Calculations on the band of the symmetric Mo-O stretch of O bonded to Mo (one mode per cell) at the reacting site after the step C-H* + MoO2Cl2 → C-MoO2Cl* + HCl on diamond(111) with each topmost C atom bonded to one H atom (supercell cross-section 0.9 nm²) with rev-vdW-DF2 (remark: the product may have lower forms) yield a harmonic vibrational wavenumber ν̃ of 984 1/cm. With RPBE//rev-vdW-DF2, we obtain for CCCHO* + O* → CCCO* + OH* on Rh(211) a barrier height from the separately adsorbed reactants of 1.31 eV. Calculations on substitutional Mg on the Ti site at a prismatic ⟨a⟩ edge dislocation in Ti [P6_3/mmc, #194] (b = 1/3⟨11-20⟩, line direction [0001], slip plane (1-100), one defect per 9.2 Å of dislocation line) with DFT (PBEsol) yield a nearest-neighbor distance of Mg at the dislocation core of 2.76 Å, a Löwdin atomic charge of Mg at the dislocation core of 1.02 e, a distance r from the core center, most stable site of 5.2 Å and an excess Voronoi volume of its most stable site in the clean dislocation core of 4.2 %. With r2SCAN+rVV10 on rescaled rev-vdW-DF2 geometries, we obtain for substitutional F on the Ti site 1.0 Å below the Si-terminated C49-TiSi2(021) surface (axes a < c < b, F relaxes off the site) (remark: the same calculation in rev-vdW-DF2 missed its lab check on pure metals; the real surface would probably be partly covered by its own adatoms; metastable, as the impurity lies over 1 eV lower away from the site) a F-for-Ti substitutional energy with μ(F) = E(HF, gas) − ½E(H2, gas) and μ(Ti) = E(solid Ti) per atom of 2.95 eV and a segregation energy relative to the equivalent site 4.5 Å below the surface (negative if this site is favored) of -1.37 eV. Calculations on the reaction [C4H10O3P]* + Mo(CO)6 → [C4H10O3P]Mo(CO)5* + CO at a full inhibitor layer of butylphosphonic acid (bound by BuPO3H2 + OH* → PC4H10O3* + H2O; 3.4 per nm²), less one molecule per cell, on amorphous SiO2 with 4.1 OH/nm² (simulation cell cross-section 1.45 nm²) with r2SCAN+rVV10 (remark: an unconfirmed saddle; one patch of a glass that a learned potential made; the slab has a lower form) yield a Bader charge of the reacting O atom at the transition state of -1.52 e, a Bader charge of the reacting Mo atom at the transition state of 1.50 e and a Bader charge of the reacting C atom at the transition state of 1.13 e. Calculations on F_O in a-Ga2O3 (site: O, original bonds: O–Ga 1.82 Å, O–Ga 1.84 Å, O–Ga 1.89 Å) with DD-PBE0 (remark: a learned potential made the glass; not checked against measurements; one site in one model) yield an energy of reaction of ½F2 with the oxygen vacancy of charge 0 to give a filled site of charge +1 (Fermi level at the bottom of the conduction band, negative if energetically favourable) of -3.04 eV and an energy of reaction of ½F2 with the oxygen vacancy of charge +2 to give a filled site of charge +1 (Fermi level at the bottom of the conduction band, negative if energetically favourable) of -5.33 eV. With HSE06 hybrid DFT, we obtain for Cr on the Ga site in InGaZnO4 [P2/m, #10] (Ga and Zn ordered in rows, charge 0, spin 3/2, about Cs symmetry, nucleus: O with 1 Ga at 1.86 Å, 1 Cr at 1.94 Å and 1 Zn at 2.01 Å, 1.94 Å from the atom with the most spin, mean of 2 alike) a principal component of A(¹⁷O) with the smallest absolute value of -2.85 MHz, an intermediate-magnitude principal value of the ¹⁷O hyperfine tensor of -8.92 MHz, a ¹⁷O HFC principal value Aii (greatest in magnitude) of -9.67 MHz and a core-polarisation term of the isotropic ¹⁷O HFCC of 0.58 MHz. With r2SCAN+rVV10, we obtain for Cr(CO)6 on fluorinated monoclinic HfO2(-111) with 18.3 F/nm² (associative (non-dissociative) adsorption at 0.76 nm⁻²) (remark: the surface is metastable, as it has a lower form; a bond of the surface opens) an adsorbate charge state from Bader charge analysis (net charge, electron gain negative) of 0.05 e and an E_vac(after adsorption) − E_vac(before adsorption) of -0.49 eV. With r2SCAN+rVV10, we obtain for C2H4 adsorbed on Ru(0001), with a quarter layer of O in hcp hollows (2×2) (coverage 0.99 per nm², intact) a surface distortion energy of 0.20 eV, an E_def(adsorbate) of 0.44 eV, an adsorbate-surface interaction energy relative to the deformed fragments of -1.97 eV, a nonlocal vdW term of the adsorption energy of -0.34 eV, an adsorption-induced change in zero-point energy of 0.06 eV and a maximum harmonic frequency of the adsorbate of 3206 1/cm. Calculations on an unsupported 5-cation-layer ZrO2 (-111) slab cleaved from the monoclinic P21/c phase (NH groups replacing surface oxygen one for one, 4 per 44 Å² on each face) with r2SCAN+rVV10 (remark: not checked against measurements) yield an effective CN in cation plane 1, numbered from the surface inward and averaged over both faces of 6.0, an effective CN in cation plane 2, numbered from the surface inward and averaged over both faces of 6.8 and an effective CN in cation plane 3, numbered from the surface inward and averaged over both faces of 6.7. Calculations on the gas-phase oxidative addition RhCp + Si2H6 → Rh(SiH3)2Cp with r2SCAN-D4//ωB97X-D3(BJ) (remark: the same calculation in ωB97M-V missed its lab check on activation energies) yield an enthalpy of the transition state at 298 K relative to the separated reactants for step 2 of 2 on the triplet pathway of -177.1 kJ mol⁻¹. With HSE06 hybrid DFT, we obtain for S on the O site in bixbyite In2O3 (charge +3, spin 1/2, about C1 symmetry, nucleus: S with 1 O at 1.59 Å and 3 In at 2.51 to 2.63 Å, part of the defect and with the most spin) (remark: this charge is never the stable one; the isotropic part lacks core polarization) an isotropic ³³S hyperfine constant of 23.5 MHz and a uniaxial hyperfine constant (A∥ − a)/2 of sulfur-33 of 52.7 MHz. Calculations on a coherent rutile TiO2/SiO2 multilayer with periodic (001) stacking (1 and 3 cation planes in turn, stress-free, space group Cmmm, the ideal rutile cell's axes a ≤ b) with DFT (PBEsol) (remark: the same calculation in r2SCAN+rVV10 missed its lab check; undoped rutile TiO2 comes out much too soft) yield a frequency of the soft mode polarized along a of 136 1/cm, an ω_soft (E ∥ b) of 136 1/cm, a soft-mode wavenumber along c of 292 1/cm, a soft-mode fraction of the ionic dielectric tensor component ε_ion,aa of 0.46, a relative weight of the soft mode in the phonon part of the permittivity (E ∥ b) of 0.46 and a relative contribution of the soft mode to the lattice dielectric constant along c of 0.13. With rev-vdW-DF2//r2SCAN+rVV10, we obtain for the reaction phenol → OPh* + H* (by O-H scission) on bare Cu(111) slab (simulation cell cross-section 0.88 nm²) (remark: not checked against measurements) a reaction energy to the adsorbed products, relative to the separated reactants of -0.47 eV. With DFT (PBEsol), we obtain for tetragonal (P42/nmc) ZrO2 with Dy on 18.8% of the cation sites and compensating vacancies on 4.69% of the O sites (stress-free, one quasi-random Zr26Dy6O61 cell) (remark: the same calculation in r2SCAN+rVV10 missed its lab check; the polar phase is strongly distorted; a more distorted form of the stress-free polar phase is lower; nearer to cubic than to tetragonal) an energy relative to the polar orthorhombic Pca2_1 phase of -68.9 meV per formula unit. With RPBE ΔSCF on r2SCAN+rVV10 geometries, we obtain for a surface Al atom (bonded to 6 Ni and 4 Al, and to Se of the adsorbate; level with the adsorbate-free surface's top heavy atom; one of 2 alike) beside reacted H2Se (split into Se (on Al and Ni) and 2 × H (on Ni)) on clean NiAl(110) surface (1.08 nm⁻² coverage) (remark: its lab check passed, but had no case like this; its calibration, in a metal, may not carry over; other products may be lower) a binding energy of the Al 2p3/2 photoemission line (zero at the Fermi level, calibrated using one measured line) of 72.80 eV. With r2SCAN+rVV10, we obtain for Sr-doped polar orthorhombic ZrO2 (Pca2₁) with Sr on 3.12% of cation sites and charge-compensating vacancies on 1.56% of O sites (on a (001) polar-phase template at +2% epitaxial strain, in its own energetically favored orientation, one Zr31SrO63 quasirandom configuration) an average effective coordination number of Sr of 6.3, a mean Sr bond length of 2.457 Å, an average effective coordination number of Zr of 6.5, a mean Zr bond length of 2.149 Å, an average effective coordination number of O of 3.3 and a mean O bond length of 2.151 Å. Calculations on the H-loss step CH3CCHCCH2* → CH2CCHCCH2* + H* on the ScSi(010) slab (Sc/Si-terminated, bulk cell edges c < a < b) with r2SCAN+rVV10//rev-vdW-DF2 (remark: not checked against measurements) yield a ΔEr (each adsorbed species calculated separately) of 0.09 eV. With r2SCAN+rVV10, we obtain for an O atom (in C5H3F6O2; bonded to H and C; donating an H bond to O) of reacted hexafluoroacetylacetone (enol) (turned into C5H3F6O2 (with H from the slab, on Si)) on Si(100)-(2×1), with one H on each dimer atom (coverage 0.85 per nm²) (remark: other products may be lower) a d(O–H) of 0.97 Å, a d(O–C) of 1.34 Å, a d(H···O) of the donated H-bond of 1.82 Å and a height relative to the topmost heavy atom of the surface before adsorption of 3.4 Å. Calculations on Si–N bond cleavage in the silicon oxynitride cluster model Si(OSiH3)(NH2)2-NHSiH3 by HF2⁻ in aqueous solution (3 added explicit waters, c(etchant) = 1 mol/L, along the associative path) with ωB97M-V/SMD//B3LYP-D4 (remark: this method missed its lab check) yield a free energy of the product complex with respect to the isolated reactants at 25 °C of -47.7 kJ mol⁻¹. With LAK, we obtain for N on O's site in a stack of amorphous HfO2 between W(110) electrodes (1.1 Å from the electrode's outer plane at interface 1, at a site bonded to 1 Hf + 3 W, 8.8×10¹³ per cm²) (remark: one site in one model; not checked against measurements) an E_f(EF,electrode) relative to molecular N2 and molecular O2 of 1.88 eV. Calculations on the gas-phase reaction Ir(acac)3 → Ir(acac)2 + acac (acac: acetylacetonate) with PBE0-D3(BJ) (remark: not checked against measurements) yield a ΔH_298K of reaction of 304.3 kJ mol⁻¹ and an entropy change on reaction at a temperature of 298 K and a pressure of 1 bar of 233 J/(mol K). Calculations on a surface Co atom (bonded to 9 Co, and to S of the adsorbate; 0.1 Å above the adsorbate-free surface's top heavy atom; one of 2 alike) beside reacted BuSH (split into C4H9S (on Co) and H (on Co)) on Co(0001) (clean surface) (1.19 nm⁻² coverage) with r2SCAN+rVV10 (remark: other products may be lower) yield a minimum bond distance r_min(Co–Co) of 2.41 Å, a largest bonded Co–Co distance of 2.62 Å and a Co–S(ads) bond length of 2.25 Å. With rev-vdW-DF2, we obtain for rhombohedral V2O3 (remark: not checked against measurements; open d shells are described poorly without a U) a harmonic formation enthalpy at 298 K relative to solid V and gaseous O2 at 1 bar of -2.430 eV/atom.